Calculated properties

a-In-Ga-O (cation ratio In:Ga = 1:2), In atom (bonded to 6 O at 2.13 to 2.31 Å), quenched structure 1, no defects by r²SCAN with semicore states (remark: such values missed their lab check, which had only other elements; a learned potential made the glass; the sign means little, as η is near 1) => quadrupole coupling C_Q of ¹¹⁵In -179 MHz
H interstitial in amorphous In-Ga-Zn-O (In:Ga:Zn = 3:1:1), electron chemical potential at the CBM, ½H2 as the reservoir by HSE06 (relaxed in HSE06) (remark: a learned potential made the glass; not checked against measurements) => standard deviation over sites of the formation energy (charge +1) 0.22 eV, standard deviation over sites of the formation energy (charge -1, counting only the hydride at -1) 0.25 eV
clean Ag(111), ordered monolayer of the thiol C10H5F17S (R-SH → RS* + ½ H2, R = 1H,1H,2H,2H-perfluorodecyl), 2.78 molecules/nm², 1 per cell by rev-vdW-DF2 (remark: this kind of calculation missed its lab check; without the metal adatoms that real thiolates bind; such tilts were far too large) => tilt of the tails from the surface normal 50 degrees
Ir(111), with a quarter layer of O in fcc hollows (2×2), O atom (bonded to O, and to 2 Ir of the surface) of intact adsorbed O3, coverage 0.98 per nm² by r²SCAN ΔSCF on r²SCAN+rVV10 geometries (remark: at best metastable, as a reacted form is lower) => core-level O 1s binding energy (from the Fermi level, calibrated to one measured line) 531.63 eV
gas-phase dissociative electron attachment e⁻ + Cu(hfac) → Cu⁻ + hfac, hfac: hexafluoroacetylacetonato by B2GP-PLYP-D3(BJ)//ωB97X-D3(BJ) (remark: not checked against measurements) => thermochemical threshold energy at 0 K 2.88 eV
the aqueous cleavage of the Ge-S bond of GeH2(OH)-SGeH3 (a cluster model of GeS2) by HBr, 3 further explicit waters, etchant at 1 mol/L, its parts already together, direct path with no adduct by B3LYP-D4/C-PCM (remark: this method missed its lab check) => Gibbs energy rise at 25 °C (between the two points that set ωB97M-V's barrier) 71.6 kJ/mol
star-C4 adsorbed on Al/Co-terminated CoAl(110), star-C4: three bare carbon atoms around a fourth by RPBE//rev-vdW-DF2 (remark: the same calculation in rev-vdW-DF2 missed its lab check; the program warned about an electronic state) => formation energy (against CH4(g) and H2(g)) 9.04 eV
Ru(tmm)(CO)3 adsorbed on Ru(10-15), tmm: trimethylenemethane by detailed balance with unit sticking on r²SCAN+rVV10//rev-vdW-DF2 (remark: the same calculation in rev-vdW-DF2 missed its lab check on binding energies) => log10 of the desorption rate constant in s⁻¹ (200 °C) -39.3, log10 of the desorption rate constant in s⁻¹ (300 °C) -29.2, log10 of the desorption rate constant in s⁻¹ (400 °C) -22.1
ferroelectric orthorhombic hafnium dioxide, vacancy–Mg complex (V_O–Mg_Hf), charge-state-specific ground-state geometry by HSE06 (remark: not checked against measurements) => relaxation volume (charge -1, Fermi level at the valence band top) 0.4 Å³, relaxation volume (charge -1, Fermi level at the conduction band bottom) -1.0 Å³
gaseous pyridazine by ωB97M-V//ωB97X-D3(BJ) => N 2p share of the orbital emptied by vertical ionization 68 %, N 2s share of the orbital emptied by vertical ionization 16 %, C 2p share of the orbital emptied by vertical ionization 10 %, root-mean-square radius of the orbital emptied by vertical ionization 1.4 Å
sapphire (aluminium oxide), O self-interstitial, C2-symmetric defect with net charge 0 by PBEsol at r²SCAN's lattice => bond length O-O (at the defect) 1.469 Å
gas-phase dissociative ionization e⁻ + Me-amd → CH3NC(CH3)NCH2⁺ + H + 2 e⁻, parent molecule: the neutral radical of the N,N'-dimethylacetamidinato ligand by PBE0-D3(BJ)//ωB97X-D3(BJ) (remark: not checked against measurements) => thermochemical threshold energy at 0 K 9.99 eV
CH3CHCH2N(CH3)CH3(a) → CH3CHCHN(CH3)CH3(a) + H(a) on NiSi(111)-Ni/Si by optB88-vdW//rev-vdW-DF2 (remark: the same calculation in rev-vdW-DF2 missed its lab check; the barrier may be too low, as DFT didn't follow the whole path) => activation barrier from the adsorbed reactant 1.26 eV
amorphous Si3N4 with 4.3 NH2/nm² and 4.3 NH/nm², band of the antisymmetric Si-N stretch of NH bonded to two Si (one mode per cell), simulation cell of 1.2 nm² by rev-vdW-DF2 (remark: one small patch, and a learned potential made the glass) => mean length of the stretching bonds 1.704 Å
gas-phase reaction MoO2F2 + NH3 → MoO2F(NH2) + HF by PBE0-D3(BJ) (remark: not checked against measurements) => reaction enthalpy at 298 K 36.7 kJ/mol, reaction entropy at 298 K and 1 bar -3 J/(mol K)
H interstitial at the coincidence-site-lattice interface between NiAl(110) and Si-terminated 3C-SiC(111), A = 1.16 nm² per solute, coincidence lattice of 10:14 surface meshes, azimuthal rotation 10.9°, SiC strained by 1.4% and -0.6% by r2SCAN (remark: not checked against measurements; an idealized interface, with no sites tried inside the SiC; includes a transfer of charge that parted faces wouldn't have) => free-surface segregation energy from an interstitial site in bulk NiAl (negative if bound) (solute on the SiC fracture surface) -2.29 eV
H/Si(001)-(2×1), reaction AsH3(g) + H* → AsH2* + H2(g) (exchange with a surface group; the two bonds swap partners) at a surface Ge atom next to Ge, surface supercell of 2.36 nm² by ωB97M-V//r²SCAN+rVV10 (remark: not checked against measurements) => activation barrier (from the adsorbed state) 2.36 eV, transition-state energy (relative to the separated reactants) 2.12 eV, reverse barrier (from the adsorbed products) 2.63 eV, overall barrier (largest rise from any state to a later one, desorption included) 2.36 eV
amorphous multicomponent oxide with In, Ga and Zn cations in a mole ratio of 2:1:3, O atom (bonded to 1 In, 1 Ga and 1 Zn; to 1 Ga and 2 Zn without the defect; 2.57 Å from the defect) at an O vacancy (charge +2; the missing O was bonded to 2 In, 1 Ga and 1 Zn; nearest metals In at 2.2 Å, Ga at 2.3 Å, In at 2.3 Å, Zn at 2.9 Å and Zn at 3.4 Å) by r2SCAN (remark: such values missed their lab check; a learned potential made the glass; includes a lasting rearrangement of the glass) => quadrupole coupling C_Q of ¹⁷O 5.15 MHz, field-gradient asymmetry η 0.52
gaseous GeMe(OMe), name: methoxo(methyl)germanium by PBE0-D3(BJ)//ωB97X-D3(BJ) (remark: not checked against measurements) => vertical ionization energy 8.48 eV, adiabatic ionization energy 8.13 eV, vertical electron affinity 0.23 eV, adiabatic electron affinity 0.44 eV, anion vertical detachment energy 0.57 eV
CH3CNCH3(a) → CH3NCCH2(a) + H(a) on Al3Sc(111)-Al/Sc by rev-vdW-DF2 (remark: not checked against measurements) => reaction energy (each species adsorbed separately) 0.04 eV
gas-phase reaction NiI2 + H2 → NiHI + HI by transition-state theory on PBE0-D3(BJ) (remark: not checked against measurements; the saddle lies below the separated products; oxidative addition wasn't searched) => log10 of the rate per molecule in s⁻¹ under 100 Pa of the co-reactant (200 °C) -8.1, log10 of the rate per molecule in s⁻¹ under 100 Pa of the co-reactant (300 °C) -5.1, log10 of the rate per molecule in s⁻¹ under 100 Pa of the co-reactant (400 °C) -3.3
an isolated pair of neutral Te and Ba atoms, lowest electronic state found, spin-unrestricted by scalar-relativistic MP2 (remark: unlike r2SCAN's) => net number of unpaired spins (0.6 Å apart) 4, net number of unpaired spins (1.6 Å apart) 0.00
amorphous multicomponent oxide with In, Ga and Zn cations in a mole ratio of 1:3:6, Ga atom (bonded to 4 O; 2.95 Å from the defect) at interstitial H (charge +1; as a hydroxyl; nearest metals Zn at 2.5 Å, Zn at 2.5 Å, In at 2.7 Å, Ga at 2.9 Å and Zn at 3.0 Å) by r2SCAN (remark: not checked against measurements; a learned potential made the glass; the structure isn't a minimum in HSE06; without the cell's charged background, about 0.2 eV higher per unit of positive charge; with the core hole its sign may differ) => initial-state Ga 1s binding-energy shift (relative to its element's mean in the defect-free film) -0.21 eV, initial-state Ga 1s binding-energy shift (relative to the same atom without the defect) 0.10 eV
2H-molybdenum diselenide, Cl-for-Se substitution, at the chemical-potential limit giving the lowest formation energy, Δμ(Cl) = -1.8 eV, Δμ(Se) = -1.13 eV (elemental references) by r²SCAN+rVV10 with HSE06 band edges (remark: not converged with the cell's size; not checked against measurements) => formation energy with Fermi level at valence band top (charge 0) 1.35 eV
gas-phase dissociation RuCpEt(CO)⁻ (rearranged) → RuCp(CO) + C2H5⁻ by ωB97M-V//ωB97X-D3(BJ) (remark: not checked against measurements) => dissociation energy at 0 K 3.89 eV
borophosphosilicate glass with a 3:2:14 molar ratio of boron to phosphorus to silicon (model composition Si28B6P4O75), one NH3 molecule, bottleneck in one cell, ring of 5 Si + 1 B + 1 P + 7 O, center 2.14 Å from the closest atom of the pristine glass, closest contact d(H–O) = 2.12 Å by PBE0-D3(BJ) on r²SCAN+rVV10 geometries (remark: not checked against measurements; the glass is a bond-switching model; a lower path may be missing) => barrier to permeation (highest point of the easiest path through the glass, relative to the free gas) 0.39 eV, barrier to diffusion (highest point of the easiest path through the glass, relative to the lowest site) 1.39 eV
gas-phase negative ion formation via e⁻ + SF2Br → SF2⁻ + Br by r²SCAN-D4//ωB97X-D3(BJ) (remark: not checked against measurements) => thermochemical threshold energy at 0 K -0.64 eV
B4 zinc(II) oxide, vacancy–Cu complex (V_Zn–Cu_Zn), charge -1, spin 1, about Cs symmetry, nucleus: Zn with 4 O at 1.95 to 2.02 Å, 3.26 Å from the atom with the most spin, mean of 2 alike by PBEsol on HSE06 geometries => quadrupole coupling eQVzz/h of ⁶⁷Zn 8.21 MHz, net spin on the atom (in its Voronoi cell) 0.007 electrons
vapor-phase conversion of MoOCl4 and Al(C2H5)3 into MoO(C2H5)Cl3 and Al(C2H5)2Cl by exchange of ligands by ωB97X-D3(BJ) => activation entropy at 298 K and 1 bar (from separated reactants, singlet path) -201.1 J/(mol K), zero-point contribution to the activation enthalpy (from separated reactants, singlet path) 8.3 kJ/mol
one Co atom on suspended single-layer h-BN with a double vacancy, at the transition state for crossing the sheet by r²SCAN+rVV10 => deformation energy of the sheet 0.79 eV
the reaction Rh(acac)3* → Rh(acac)2* + acac* on Rh(111) precovered with 5.1 H per nm², 1.57 nm² cell, acac: acetylacetonate by r²SCAN+rVV10//rev-vdW-DF2 (remark: the same calculation in rev-vdW-DF2 missed its lab check on clean surfaces' barriers; the energy of spin polarization is rev-vdW-DF2's; any barrier to entering the layer is left out; DFT didn't follow the whole path; the slab's lower magnetic state isn't used) => energy of the transition state relative to the gas-phase reactant -2.02 eV
Sb adatom on freestanding monolayer 1T-HfS2 by rev-vdW-DF2 (remark: such values missed their lab check) => transition level above valence band (+2/+1) 0.40 eV, transition level below conduction band (+2/+1) 0.82 eV, transition level relative to the vacuum level (+2/+1) -6.12 eV, transition level above valence band (+1/0) 0.76 eV, transition level below conduction band (+1/0) 0.46 eV, transition level relative to the vacuum level (+1/0) -5.75 eV